Calculated properties

- wurtzite GaN (P63mc, no. 186), La-on-Ga substitution, q = +1, S = 1/2, n_def = 1 × 10²⁰ cm⁻³, T = 300 K, RTA solution, no scattering by free electrons or holes: PBEsol (partly with r2SCAN force constants) + T-matrix and Boltzmann transport (remark: the same calculation in r2SCAN missed its lab check on dopants that give free carriers; the defect's scattering is probably a little low; leaves out scattering by the defect's spin or reorientation; rough, as its electronic state depends on the k-points; sensitive to a small gap between the defect's levels) frequency below which phonons contribute 50% of κL 4.0 THz, phonon mean free path (MFP) at which cumulative κ reaches 50% of the total 120 nm
- sphalerite ZnTe, Fe-on-Zn substitution, neutral charge state, spin moment 4 μB, defect density 1×10²⁰ cm⁻³, within the RTA at 300 K: r2SCAN + T-matrix and Boltzmann transport (remark: this method missed its lab check; leaves out scattering by the defect's spin or reorientation) frequency below which phonons contribute 50% of κL 0.99 THz, phonon mean free path (MFP) at which cumulative κ reaches 50% of the total 350 nm
- C (Fd-3m), Sr on C's site, charge +1, 3 unpaired electrons, no free-carrier scattering, 1e20 defects/cm³, 300 K, relaxation-time approximation: HSE06 (partly with r2SCAN force constants) + T-matrix and Boltzmann transport (remark: the same calculation in r2SCAN missed its lab check on dopants that give free carriers; leaves out scattering by the defect's spin or reorientation; from a small supercell, whose images affect the defect strongly) frequency below which phonons contribute 50% of κL 11 THz, phonon mean free path (MFP) at which cumulative κ reaches 50% of the total 150 nm
- m-HfO2, Ni-on-Hf substitution, within the relaxation time approximation at 300 K, 1 × 10^20 defects per cm^3, each with charge -2 and 2 unpaired electrons, no scattering by free carriers: HSE06 (partly with r2SCAN force constants) + T-matrix and Boltzmann transport (remark: the same calculation in r2SCAN missed its lab check on dopants that give free carriers; the defect's scattering is probably a little low; leaves out scattering by the defect's spin or reorientation; the host's anharmonic force constants fit less well than usual) frequency below which phonons contribute 50% of κL 2.2 THz, phonon mean free path (MFP) at which cumulative κ reaches 50% of the total 39 nm